* interstitial Mo inside the layer in free-standing monolayer MoSSe (Janus 2H): dielectric-dependent range-separated hybrid r2SCAN (remark: the same atoms are lower as another defect; such values missed their lab check) ε(2+/+) − Ev -0.46 eV, Ec − ε(2+/+) 3.05 eV, ε(+2/+1) vs. vacuum -6.79 eV, ε(+/0) − Ev 0.60 eV, Ec − ε(+/0) 1.99 eV, ε(+1/0) vs. vacuum -5.73 eV
* low-density a-InGaZnO4 model with ρ = 4.75 g·cm⁻³, O atom (bonded to 3 In; 3.41 Å from the defect) at an O vacancy holding one H (charge -1; as H on metal; the missing O was bonded to 2 In and 1 Ga; nearest metals Ga at 1.9 Å, In at 2.0 Å, In at 2.2 Å, Zn at 3.3 Å and Zn at 3.4 Å): HSE06 on r2SCAN geometries (remark: such values missed their lab check; a learned potential made the glass; the structure isn't a minimum in HSE06; metals trap two of the electrons, and in HSE06 such forms are almost never as stable as charge +1) ¹⁷O NMR quadrupolar coupling parameter C_Q 5.38 MHz
* gas-phase dissociation FeCp(SiH3)(CO)2 → FeCp(CO)2 + SiH3: r2SCAN-D4//ωB97X-D3(BJ) (remark: not checked against measurements; the double hybrid and the other functionals disagree) BDE(0 K) 2.51 eV
* Al,Ge-codoped polar orthorhombic (Pca2_1) Hf0.5Zr0.5O2 with Al on 6.25% and Ge on 3.12% of the cation sites and compensating vacancies on 1.56% of the O sites, stress-free, one quasi-random Zr15Hf14Al2GeO63 cell: r2SCAN+rVV10 volume per cation 33.13 Å3, mean polar displacement of the anions from their fluorite sites 0.211 Å
* gaseous Hf(vinyl)Cl3, name: trichloro(vinyl)hafnium: binary-encounter-Bethe (BEB) theory on Hartree-Fock orbitals with an ωB97M-V threshold (remark: not checked against measurements; Hartree-Fock's electronic state may differ from DFT's) maximum total electron ionization cross section σ_max 17.0 Å², electron energy at the peak of the ionisation cross section 72 eV
* Ag at the Σ5 (001) twist GB in fcc Cu, one solute atom per 0.64 nm²: DFT (r2SCAN) (remark: not checked against measurements) energy change on moving the solute from a substitutional site in bulk Cu to its most stable site on either fracture surface -0.74 eV
* c-Si, O_i–C_Si center, charge 0, Cs symmetry, local vibrational mode: the 2nd highest of 5: RPBE at r2SCAN's lattice vibrational wavenumber in the harmonic approximation using a cell with 64 sites and a single k point 671 cm^-1
* wurtzite AlN with Mg on 4.17% of the cation sites and O on 4.17% of the anion sites, stress-free, one quasi-random Al46Mg2N46O2 cell: DFT (PBEsol) (remark: the same calculation in r2SCAN+rVV10 missed its lab check) thickness-mode electromechanical coupling coefficient kt² 8.3 %
* H* on Co(0001): rev-vdW-DF2 smallest bond length between H of the adsorbate and Co of the surface 1.74 Å
* methylated amorphous SiO2 with 2.8 Si-CH3/nm² and 1.4 OH/nm² (model of SiOCH), reaction C-H* + RuO4 → C-(RuO4·H)* at a full inhibitor layer of acetic acid (bound by AcOH + OH* → C2H3O2* + H2O; 0.7 per nm²), 1.45 nm² cell, gas at 10 Pa: transition-state theory on optB88-vdW//r2SCAN+rVV10 (remark: not checked against measurements; one patch of a glass that a learned potential made; the slab may have a lower form; with estimated vibrations) Arrhenius activation energy of the surface reaction starting from the adsorbed state at 250 °C 1.22 eV, log10 of the rate constant from the adsorbed state in s⁻¹ at 250 °C 0.0, decadic logarithm of the reverse reaction rate constant, k in s⁻¹, at 250 °C 0.6, log10 of the forward rate per site in s⁻¹ at 250 °C, ignoring the reverse reaction -5.5
* the reaction Al(CH3CH(CH2)CH3)3* + IrCl(CO)3* → Al(CH3CH(CH2)CH3)3Cl* + Ir(CO)3* on Al/Ir-terminated IrAl(110): harmonic transition-state theory on r2SCAN+rVV10//rev-vdW-DF2 (remark: the same calculation in rev-vdW-DF2 missed its lab check on barriers; only an estimate, as no saddle converged) log10 k_fwd (s⁻¹ per site, unit coverages) at 200 °C 9.3, log10 k_fwd (s⁻¹ per site, unit coverages) at 300 °C 9.8, log10 k_fwd (s⁻¹ per site, unit coverages) at 400 °C 10.2
* CaCdSn [P-62m, No. 189], r2SCAN structure: LAK + Boltzmann transport with a constant mean free path (remark: the same calculation in r2SCAN missed its lab check; its Fermi surface is small, so slight doping could change this greatly; the mean Hall coefficient's sign depends on the scattering that is assumed) normal Hall coefficient at 295 K (low field along a, negative for n-type conduction) -23.0 ×10⁻¹⁰ m³/C, ordinary part of the weak-field Hall coefficient at 295 K for H//c (RH < 0 if electron-like) -197 ×10⁻¹⁰ m³/C, orientation-averaged normal Hall coefficient at 295 K (low field, negative for n-type conduction) -80.9 ×10⁻¹⁰ m³/C
* one Cu atom on free-standing monolayer 1T-TiS2 with two S vacancies, one in each face and as close as they can be: rev-vdW-DF2 on r2SCAN+rVV10 geometries (remark: not checked against measurements; the empty opening is metastable; a trap on the path costs more to leave; assumes that the spin changes freely) through-sheet diffusion barrier from where the atom lands 0.63 eV
* polar o-phase of Hf0.5Zr0.5O2 (Pca2_1) with Ge substituting 6.25% of the cations and 1.56% of the O sites left vacant without charge compensation, stress-free, one quasi-random Hf15Zr15Ge2O63 cell, uniform polarization reversal with the polar and spacer layers swapping roles: r2SCAN+rVV10 (remark: this method missed its lab check; another path to the same state is lower; real films switch at far lower fields) intrinsic coercive field from the maximum slope of the switching path, forward 14.1 MV/cm, theoretical intrinsic coercivity from the steepest slope of the polarization-reversal path, backward 15.3 MV/cm
* gas-phase electron-impact dissociative ionization e + IrO2Cl2 → IrOCl2⁺ + O + 2e: r2SCAN-D4//ωB97X-D3(BJ) (remark: not checked against measurements) 0 K thermochemical threshold energy 13.11 eV
* ScSi [Cmcm, No. 63], V_Si: RPBE (remark: the same calculation in r2SCAN missed its lab check on diffusion in compounds; a lower path may exist) migration energy along a 3.65 eV, sum of defect formation energy and migration barrier along a, stoichiometric crystal at 300 °C 5.59 eV, migration barrier along b 3.75 eV, activation energy Q for diffusion ∥ b, defect formation energy plus migration barrier, stoichiometric compound at 300 °C 5.69 eV